Simulation summary

Crystal	Space group	Case	Theory	Remark	Result
AlH$_{2}$(N(CH$_{3}$)$_{3}$)/Mo(110)	-	-	r2SCAN+rVV10//rev-vdW-DF2	the same calculation in rev-vdW-DF2 missed its lab check; some starts fell apart, so it may be short-lived	E$_{f}$ (vs. Al(s), CH$_{4}$(g), NH$_{3}$(g), H$_{2}$(g)) -0.37 eV
β-Si$_{3}$N$_{4}$	-	iron at an interstitial site, M$_{tot}$ = 3 μ_B at q = +1, M$_{tot}$ = 2 μ_B at q = 0	HSE06	such values missed their lab check	free-to-bound emission linewidth at 0 K (hole capture in charge state 0) 0.54 eV
TiO$_{2}$ (rutile, P4₂/mnm, clean (110) surface)	-	etch step F2(g) → F (on 1 O) + F (on 1 Ti) (F2 breaking its F-F bond), surface unit cell of 1.15 nm²	transition-state theory on r2SCAN+rVV10	not checked against measurements; a barrierless path may exist; sensitive to the slab's thickness	log10 of the rate per vacant site in s⁻¹ for barrier crossing from the gas phase, 1 Torr and 600 °C 4.6
the gas-phase dissociative electron attachment e⁻ + RhMeCl2 → RhCl2⁻ + CH3	-	-	CCSD(T)//ωB97X-D3(BJ)	not checked against measurements; a ground state's spin is unsure	thermodynamic threshold (T = 0 K) -1.33 eV
HfSiO$_{4}$ with an amorphous structure	-	one H2 molecule, transition-state structure in a ring of 2 Hf, 4 Si and 6 O atoms at the bottleneck of a single cell, with a closest contact of 2.26 Å (H–O), centered 1.89 Å from the nearest atom in the unperturbed amorphous network	r2SCAN+rVV10	a learned potential made the glass	net AIM charge on the molecule 0.00 e; molecular bond distance d$_{mol}$ 0.737 Å; displacement of the most displaced atom of the amorphous host 0.38 Å; distortion energy of the glass matrix 0.26 eV
SiOCH model surface of methylated a-SiO$_{2}$ (2.8 Si-CH$_{3}$/nm², 1.4 OH/nm²)	-	reaction [C8H17O3P]H* + RuO4 → [C8H17O3P]ORuO2(OH)* at a full inhibitor layer of octylphosphonic acid (bound by OctPO3H2 + OH* → PC8H18O3* + H2O; 0.7 per nm²), 1.45 nm² surface unit cell	HSE06-D3(BJ)//r2SCAN+rVV10	not checked against measurements; its electronic state is in doubt; one patch of a glass that a learned potential made; the slab may have a lower form	energy of the transition state with respect to the separated reactants 0.53 eV; reaction barrier from the adsorbed state 1.02 eV
baddeleyite (ZrO$_{2}$)	-	vacant oxygen site, on O bonded to 3 Zr at 2.09 Å on average, magnetization 1 μB per cell at charge +1 and 0 μB per cell at charge 0, not the lowest-energy form at charge 0	r2SCAN	such barriers missed their lab check, and real ones can be far lower	classical electron-capture energy barrier from the crossing of the configuration-coordinate curves, initial charge +1 0.00 eV; electron capture barrier from Marcus theory (initial charge state +1) 0.00 eV
Σ53 (720)[001] symmetric tilt grain boundary in fcc Cu	-	-	PBEsol	the same calculation in r2SCAN missed its lab check	grain boundary energy 1.056 J/m²
La + Hg system (two neutral atoms in free space)	-	lowest-energy state found, separate α and β spatial orbitals	scalar-relativistic MP2	unlike r2SCAN's	excess of α over β electrons at an interatomic distance of 0.7 Å 5; excess of α over β electrons at an interatomic distance of 0.8 Å 1; excess of α over β electrons at an interatomic distance of 1 Å 3
α-AlF$_{3}$	-	beryllium-for-aluminum substitution	r2SCAN	-	unpaired electron number in the q = 0 state 1; unpaired electron number in the q = -1 state 0.0
Si–O scission by aqueous F⁻ in borosilicate glass modeled as the SiF$_{3}$–OB(OH)$_{2}$ cluster	-	with 3 extra explicit water molecules and 1 M etchant, via an associative route	r2SCAN-D4/SMD//B3LYP-D4	this method missed its lab check	largest free energy barrier at 25 °C measured from the reactants or any preceding minimum 25.5 kJ/mol; per-bond log10 TST rate (rate in s⁻¹) for 1 M etchant at T = 25 °C 8.3
bixbyite In$_{2}$O$_{3}$	-	lithium-for-indium substitution, In(C2) site, q = -2, without phonon-carrier scattering	HSE06 (partly with r2SCAN force constants) + T-matrix and Boltzmann transport	the same calculation in r2SCAN missed its lab check on dopants that give free carriers; the defect's scattering is probably a little low; the change in the bonds probably reaches beyond the atoms calculated; rough, as an atom is too loosely held to be harmonic	lattice thermal conductivity (LTC) with 1 × 10^17 defects/cm^3 at T = 300 K 12.8 W/(m·K); lattice thermal conductivity (LTC) with 1 × 10^18 defects/cm^3 at T = 300 K 12.7 W/(m·K); κ$_{ph}$ (T = 300 K, n$_{def}$ = 1 × 10¹⁹ cm⁻³) 12.3 W/(m·K); phononic thermal conductivity at 300 K with 1 × 10²⁰ defects per cubic centimeter 10.0 W/(m·K); κ$_{lat}$(300 K) at a defect concentration of 1×10²¹ cm⁻³ 5.40 W/(m·K)
Cl-loss channel forming ZrCl$_{2}$Br⁻ in DEA to gaseous ZrCl$_{3}$Br	-	-	CCSD(T)//ωB97X-D3(BJ)	not checked against measurements; a ground state's spin is unsure	thermodynamic threshold (T = 0 K) 3.44 eV
AlCu	C2/m	titanium-for-copper substitution, the 4i Cu position whose shortest interatomic distance is 2.49 Å, to Al, lattice parameter β = 125°	r2SCAN + defect scattering theory	not checked against measurements	orientationally averaged specific residual resistivity (dilute limit) 40.0 μΩ cm per at.%; dρ_0,a/dc (c → 0) 49.9 μΩ cm per at.%; residual resistivity increase per at.% of defects along [010], dilute limit 32.9 μΩ cm per at.%; specific residual resistivity along the c axis (dilute limit) 32.9 μΩ cm per at.%
theta-Al$_{2}$O$_{3}$	C2/m	complex of a fluorine-for-oxygen substitution and a vacant oxygen site, most stable geometry for each charge state	DD-r2SCAN	the supercell may bias an open shell's anisotropy; not checked against measurements	minimum principal component of the elastic dipole tensor for q = 0 (positive = expansive) -5.2 eV; second-largest principal component of the elastic dipole tensor for charge state 0 (positive if the defect expands the lattice) 3.2 eV; elastic dipole tensor, max. principal value (q = 0, > 0 for expansion) 6.5 eV
unimolecular decomposition of the isolated Si(CF$_{3}$)Cl cation to SiCl + CF$_{3}$⁺	-	-	ωB97M-V//ωB97X-D3(BJ)	not checked against measurements	ΔE$_{diss}$(0 K) 2.44 eV
the gas-phase dissociation Ru(allyl)Cl(CO)3⁻ (rearranged) → Ru(allyl)(CO)3⁻ + Cl	-	-	ωB97M-V//ωB97X-D3(BJ)	not checked against measurements	ΔE$_{diss}$(0 K) 2.68 eV
the reaction SiI2CH2CHCH2* → SiICH2CHCH2* + I* on Si-terminated PtSi(011) (axes b < a < c)	-	-	harmonic transition-state theory on RPBE//rev-vdW-DF2	-	log10 of the forward rate coefficient in s⁻¹ at 200 °C 11.2; log10 of the forward rate coefficient in s⁻¹ at 300 °C 11.4; log10 of the forward rate coefficient in s⁻¹ at 400 °C 11.6; log10(k$_{rev}$/s⁻¹) at 300 °C, per site at unit coverages 7.2
bare W(110) surface	-	bis(cyclopentadienyl)dihydridomolybdenum adsorbed on a full inhibitor layer of butanethiol (bound by BuSH → C4H9* + S* + ½ H2; 2.7 per nm²), less one molecule per cell,, 1.48 nm² surface unit cell	transition-state theory on optB88-vdW//r2SCAN+rVV10	not checked against measurements; with estimated vibrations	Arrhenius desorption activation energy of the intact molecule at 250 °C 2.67 eV; log10 of the molecular desorption rate constant in s⁻¹ at 150 °C -14.0; log10 of the molecular desorption rate constant in s⁻¹ at 250 °C -7.9; log10 of the molecular desorption rate constant in s⁻¹ at 350 °C -3.8
MgO	-	lanthanum-for-magnesium substitution, at the chemical-potential limit giving the lowest formation energy, Δμ(La) = -0.37 eV, Δμ(Mg) = -0.07 eV (elemental references)	r2SCAN with HSE06 band edges	not checked against measurements	ΔE$_{f}$(q = +1) with the Fermi energy at the VBM -0.78 eV; defect formation energy E^f for a mid-gap Fermi level 2.49 eV
Hf$_{0.5}$Zr$_{0.5}$O$_{2}$:Ti (Pca2₁, Ti on 6.25% of cation sites)	-	stress-free cell, one SQS of composition Hf$_{15}$Zr$_{15}$Ti$_{2}$O$_{64}$, uniform +P to -P reversal, polar ↔ spacer layers	LDA	not checked against measurements; another path to the same state is lower	ferroelectric switching energy barrier 122.7 meV per formula unit
gas-phase reaction InBr3 + H2S → InBr2(SH) + HBr	-	-	transition-state theory on ωB97M(2)//PBE0-D3(BJ)	not checked against measurements; the saddle lies below the separated products; the barrier from the reactants' complex may be much higher	log10 of the pseudo-first-order rate constant in s⁻¹ at 100 Pa of co-reactant and 200 °C 0.2; log10 of the pseudo-first-order rate constant in s⁻¹ at 100 Pa of co-reactant and 300 °C 0.7; log10 of the pseudo-first-order rate constant in s⁻¹ at 100 Pa of co-reactant and 400 °C 1.0
Li + Mg system (two neutral atoms in free space)	-	lowest state found, E(AB) − E(A) − E(B)	scalar-relativistic CCSD(T)	not checked against measurements	E$_{int}$ at R = 0.25 Å 587.4 eV; E$_{int}$ at R = 0.3 Å 413.3 eV; E$_{int}$ at R = 0.35 Å 309.4 eV; E$_{int}$ at R = 0.4 Å 239.7 eV; E$_{int}$ at R = 0.45 Å 185.9 eV; E$_{int}$ at R = 0.5 Å 143.5 eV
*Ti(NH$_{3}$)Br → *Ti(NH$_{2}$)Br + *H on the N/Ti-terminated TiN(100) facet	-	-	r2SCAN+rVV10//rev-vdW-DF2	this method puts whole depositions too far uphill	ΔE of reaction with adsorbates at infinite separation -0.98 eV
bare a-HfO$_{2}$	-	etch step CH2F2(g) → CH2F (on 1 Hf and 1 O) + F (on 1 Hf) (CH2F2 breaking its C-F bond), surface unit cell of 1.19 nm²	HSE06-D3(BJ)//r2SCAN+rVV10	not checked against measurements; one patch of a glass that a learned potential made	energy barrier from the adsorbed state 0.82 eV; E$_{TS}$ − E$_{separated}$ reactants -0.03 eV; E$_{a}$,rev 2.93 eV
gas-phase dissociative ionization e⁻ + i-C3F7 → C3F6 + F⁺ + 2 e⁻	-	parent molecule: heptafluoroisopropyl radical	B2GP-PLYP-D3(BJ)//ωB97X-D3(BJ)	not checked against measurements	thermodynamic threshold (T = 0 K) 20.15 eV
post-reaction complex of the ligand exchange SiF$_{4}$ + Al(CH$_{3}$)$_{2}$Cl → SiClF$_{3}$ + Al(CH$_{3}$)$_{2}$F in the gas phase	-	2S+1 = 1	ωB97X-D3(BJ)	-	Al–F separation for the bond created by the reaction 1.69 Å; Mayer bond order (MBO) of the Al–F bond created during the reaction 0.94
gaseous ZnHPh	-	name: hydrido(phenyl)zinc	ωB97X-D3(BJ)	-	Zn–H interatomic distance (central atom to ligand) 1.537 Å; Zn–C interatomic distance (central atom to ligand) 1.938 Å; ∠C–Zn–H 180 deg
wurtzite GaN	P63mc	Au on Ga's site, net spin 3 μB at charge +1 and 2 μB at charge 0	r2SCAN	such values missed their lab check	Franck–Condon energy E$_{FC}$ in final charge state +1, from the ground-state geometry of initial charge state 0 0.40 eV; Huang-Rhys parameter for charge state +1, from the relaxed geometry of charge state 0 16; effective phonon energy at charge +1, +1/0 configuration coordinate 17 meV; Franck–Condon energy E$_{FC}$ in final charge state 0, from the ground-state geometry of initial charge state +1 0.39 eV; Huang-Rhys parameter for charge state 0, from the relaxed geometry of charge state +1 16; effective phonon energy at charge 0, +1/0 configuration coordinate 18 meV
Mo_i in amorphous GeO$_{2}$	-	charge 0 e, most stable site in each amorphous cell, cell-averaged	PBEsol on r2SCAN geometries	not checked against measurements; a learned potential made the glass	E$_{sol}$ (ref. bulk Mo) 0.53 eV; solution energy relative to a free molybdenum atom -6.58 eV
SiO$_{2}$/Si$_{0.75}$Ge$_{0.25}$(001) strained to Si	-	Si atom (bonded to 3 O at 1.63 to 1.64 Å and 1 Si at 2.27 Å; 1.1 Å from the defect's centre; 0.3 Å into the Si0.75Ge0.25 from the interface) at a regular Si-Si bond (charge 0; 1.4 Å into the Si0.75Ge0.25 from the interface) in a stack	r2SCAN ΔSCF on HSE06 geometries	atoms' shifts narrowly missed their lab check; one small model of the interface; the alloy is an ordered stand-in; atoms move off their sites; the frozen core made Si's shifts 12% too large in test molecules	Si 2p core-level shift (CLS) from the mean binding energy inside the Si$_{0.75}$Ge$_{0.25}$ in the absence of the defect 2.67 eV
a vacancy of W beside a vacancy of S in free-standing monolayer 2H-WS2	-	-	r2SCAN+rVV10	not checked against measurements	association energy (positive means attraction) for neutral defects 2.03 eV